AlCZr2 MAX phase / DFT (PBEsol) / mean atomic volume: 17 Å³/atom
H3LuO3 (P6_3, No. 173), biaxially strained by -1.5% in the (11-20) plane / DFT (PBEsol) / calculated direct gap E_g,dir: 3.848 eV
Co2Ni2GeSi3 (Pm), +0.8% biaxial strain in the (001) plane / PET-OMat-S (machine-learned potential) / mean atomic volume: 12 Å³/atom
MgO3Zn2 (P3m1, No. 156), ordered, space group P3m1, 33% unlike pairs / SevenNet-l3i5 (machine-learned potential) / mean atomic volume: 12 Å³/atom
orthorhombic lanthanum dititanate (Cmc2_1, No. 36), shear strain of +3.6% between the [010] and [100] directions / DFT (PBEsol) (remark: doubtful) / hole effective mass m_h* harmonically averaged over directions: 3.984 m₀
FeRu2Sn (Fm-3m, No. 225), biaxially strained by -2.4% in the (001) plane / SevenNet-l3i5 (machine-learned potential) / strain energy: 6.213 meV atom⁻¹ / mean in-plane normal stress in the tension-positive convention: -2.721 GPa
Bi4CaMn2Sr (P4mm, No. 99) / DFT (PBE) (remark: not the ground state) / mean atomic volume: 29 Å³/atom
BaSb2Te4, isolated sheet, in the PbSb2Te4 lattice / DFT-LDA / calculated band gap E_g: 0.9 eV
Ga2In2P3Sb (Amm2, No. 38) / PBE+D4 / mean atomic volume: 25 Å³/atom
AsGaIn3N3 (P3m1, No. 156) / PET-OMAD-S (machine-learned potential) (remark: doubtful: the cell is unstable against strain in DFT) / c44: 31.95 GPa / Poisson's ratio (Hill): 0.362 / calculated Vickers hardness (empirical relation): 4.641 GPa / longitudinal wave velocity of the polycrystalline aggregate: 4.671 km/s / transverse wave speed c_T in a polycrystalline solid: 2.174 km/s / Debye temperature from elastic wave velocities: 283.7 K
hexagonal boron nitride, uniaxially strained by +1.6% along [11-20], zero transverse strain / rev-vdW-DF2 / lowest optical-branch frequency at the BZ center (negative for an imaginary mode): 36.64 cm⁻¹
CuPb3Zr5 (P6_3/mcm, No. 193), at p = 2 GPa / DFT (PBE) / volume strain ε_V: -1.861 %
AlCuN2Rb (P-4m2, No. 115), biaxially strained by +1% in the (001) plane / r2SCAN meta-GGA / density of states within about 0.2 eV of the Fermi energy: 0.161 states/eV per atom / electron spin polarization in an energy window around E_F: 41.12 % / largest single-site spin moment (m_max): 0.448 Bohr magnetons
La2Si3O9 (P63/m) / MACE-MPA-0+D3(BJ) (machine-learned potential) / mean atomic volume: 14 Å³/atom
LaYGa2O6 (P4/mmm) / DFT (PBE) (remark: doubtful) / hole effective mass m_h* harmonically averaged over directions: 1.957 m₀
CoCu2Ni (P3m1, No. 156) / DFT-LDA (remark: doubtful: it includes the strain energy of another functional's geometry) / ΔE_f: 0.1 eV/atom